Calculated properties

Q: What does r2SCAN give for O interstitial in amorphous In-Ga-Zn-O (In:Ga:Zn = 3:1:2) (charge -1, with O bonded to Zn at 2.01 Å, In at 2.12 Å, In at 2.12 Å, In at 2.13 Å) (remark: a learned potential made the glass)?
A: The net charge on that O (Bader partitioning) is -1.28 e.

Q: What does CCSD(T)//ωB97X-D3(BJ) give for the gas-phase reaction e + IrH3 → IrH2 + H⁺ + 2e (remark: not checked against measurements)?
A: The thermodynamic threshold energy at 0 K is 16.82 eV.

Task: estimate the r²SCAN+rVV10//rev-vdW-DF2 result for MoO2Cl2* + Si* → MoO2Cl* + SiCl* over Mo(110) at an Si precoverage of 10.7 per nm² (surface cell area 1.12 nm²) (remark: the same calculation in rev-vdW-DF2 missed its lab check on clean surfaces' barriers; the surface itself rearranges; the clean surface's value is doubtful).
Answer: transition-state destabilisation relative to the clean surface, both energies referenced to the gas (positive = less stable) 2.75 eV

Q: What does rev-vdW-DF2 give for an antiparallel-stacked ZrSe2 bilayer in the AbC AcB configuration (layers pressed together at 1 GPa, registry given from bottom to top, anions as capital letters) (remark: not checked against measurements)?
A: The valence-band maximum (VBM) vs. vacuum above the slab is -5.655 eV and the CB edge position vs. top vacuum level is -5.330 eV.

Q: What does transition-state theory on r²SCAN+rVV10 give for the reaction O-H* + Ru(EtCp)2 → O-Ru(EtCp)* + EtCpH (Ru(EtCp)2 = bis(ethylcyclopentadienyl)ruthenium) at a full inhibitor layer of butanethiol (bound by BuSH + OH* → C4H9S* + H2O; 3.0 per nm²), less one molecule per cell, on hydroxylated monoclinic ZrO2(-111), with 4.5 bridging OH per nm² (1.33 nm² cell, gas at 10 Pa) (remark: not checked against measurements; from a constrained structure, not a true saddle; with estimated vibrations)?
A: The kB T² d ln k/dT for the reaction from the adsorbed state at 250 °C is 2.55 eV, the log10 A (s⁻¹), reaction from the adsorbed state, 250 °C is 12.5, the lg(k/s⁻¹) for the reaction starting from the adsorbed state, 250 °C is -12.0 and the log10 γ (γ = reaction probability per collision) at 250 °C is -21.1.

Q: What does r2SCAN give for Cu on Hf's site in HfZrO4 (P21) (an ordered alloy) (remark: the spin is unsure)?
A: The on-site magnetic moment of Cu in the +1 charge state, integrated over the PAW sphere is 0.91 μ_B, the on-site magnetic moment of Cu in the -1 charge state, integrated over the PAW sphere is 0.91 μ_B and the on-site magnetic moment of Cu in the -2 charge state, integrated over the PAW sphere is 0.67 μ_B.

Task: estimate the PBE0-D3(BJ)//ωB97X-D3(BJ) result for the gas-phase dissociative ionization e⁻ + InH2(OEt) → InH2⁺ + OEt + 2 e⁻ (remark: not checked against measurements; a structure keeps a stray imaginary mode).
Answer: thermodynamic threshold energy at 0 K 9.82 eV

Q: What does r2SCAN give for a Zn atom (neighbours O at 1.90, 1.90, 2.00 and 2.05 Å; nearest metal Zn at 2.54 Å; 3.83 Å from the defect) at interstitial H (charge 0; as H on metal; nearest metals Zn at 2.2 Å, In at 2.5 Å, In at 2.6 Å, In at 2.9 Å and Zn at 3.0 Å) in amorphous In-Zn mixed oxide with a molar In-to-Zn ratio of 1:2 (remark: a learned potential made the glass; the structure isn't a minimum in HSE06; this form is never the stable one in HSE06)?
A: The site-projected s spin magnetisation (PAW sphere) is 0.002 electrons, the p-electron spin moment of the atom within its PAW sphere is 0.003 electrons and the nd↑ − nd↓ in the atom's PAW sphere is 0.003 electrons.

Task: estimate the r²SCAN on r²SCAN+rVV10 geometries result for a Ru atom (bonded to 10 C) of intact adsorbed Ru(EtCp)2 on Ru(0001), with a quarter layer of O in hcp hollows (2×2) (coverage 0.99 per nm²).
Answer: ground-state q_Bader(Ru) 0.62 e, Ru Bader charge (core-hole state, incl. hole charge) 0.36 e and Bader electrons gained by the adsorbate upon core-hole creation (overestimates the charge transfer) 0.58

Task: estimate the PBE0-D3(BJ) on r²SCAN+rVV10 geometries result for one NO molecule in FSG (SiOF) with 7 at.% F (modeled as Si36F8O68) (remark: not checked against measurements; the glass is a bond-switching model; the search can miss sites where the gas takes an electron or reacts; in some cells a lower path may be missing).
Answer: activation energy for permeation, from the gas phase to the top of the easiest path through the glass (median of 5 cells) 0.48 eV and median Ea for diffusion (highest transition state on the easiest route through the glass vs. the most stable site, n = 5 cells) 0.71 eV

Q: What does ωB97X-D3(BJ) give for gaseous ZnCl(hfac)⁺ (doublet, cation of: chloro(hexafluoroacetylacetonato)zinc)?
A: The E_ZPE is 1.837 eV.

Q: What does r2SCAN give for Zr_Y in cubic yttrium sesquioxide (most favourable atomic arrangement for each defect charge) (remark: the supercell may bias an open shell's anisotropy; not checked against measurements)?
A: The strain derivative of the formation energy in charge state 0 under tensile biaxial strain in the (001) plane is 44 meV/%, the rate of change of the formation energy with uniaxial-stress tensile strain along [110], q = 0, lowest value over orientations is 6 meV/% and the strain derivative of the defect formation energy for uniaxial stress along [110] (tensile strain positive), charge state 0, maximum over defect orientations is 29 meV/%.

Task: estimate the transition-state theory on r²SCAN+rVV10 result for the reaction O-H* + TiCl4 → O-TiCl3* + HCl at a full inhibitor layer of acetic acid (bound by AcOH + OH* → C2H3O2* + H2O; 4.1 per nm²), less one molecule per cell, on a-TiO2 (4.1 OH/nm²) (1.46 nm² supercell, gas pressure 10 Pa) (remark: not checked against measurements; one patch of a glass that a learned potential made; with estimated vibrations).
Answer: log10 of the net turnover frequency in s⁻¹ at 150 °C, neglecting competing reactions 4.2, log10 of the net turnover frequency in s⁻¹ at 250 °C, neglecting competing reactions 3.8 and log10 of the net turnover frequency in s⁻¹ at 350 °C, neglecting competing reactions 3.3

Q: What does transition-state theory on PBE0-D3(BJ) on r²SCAN+rVV10 geometries give for one N2 molecule in a-SiO2 (normal density, bond-switching model) (remark: the same calculation in r2SCAN+rVV10 missed its lab check on average over such films; the glass is a bond-switching model; uncertain by an order of magnitude or more; this model of silica is too open, and so too permeable; in some cells the top is approximate, as no saddle converged)?
A: The dilute-gas permeability at 25 °C (log10 of the value in mol/(m s Pa), median of 5 cells) is -30.1, the dilute-gas permeability at 200 °C (log10 of the value in mol/(m s Pa), median of 5 cells) is -24.7, the dilute-gas permeability at 400 °C (log10 of the value in mol/(m s Pa), median of 5 cells) is -21.8 and the dilute-gas permeability at 900 °C (log10 of the value in mol/(m s Pa), median of 5 cells) is -18.9.

Q: What does CCSD(T)//ωB97X-D3(BJ) give for gaseous RuF5 (name: ruthenium pentafluoride) (remark: not checked against measurements; a ground state's spin is unsure)?
A: The EA_adiab is 4.83 eV.

Task: estimate the ωB97M-V//ωB97X-D3(BJ) result for the gas-phase ion-pair formation e⁻ + Mo(MeCp)(CO)2 → Mo(MeCp)(CO)⁻ + CO⁺ + e⁻ (remark: not checked against measurements; a ground state's spin is unsure).
Answer: thermodynamic threshold energy at 0 K 15.52 eV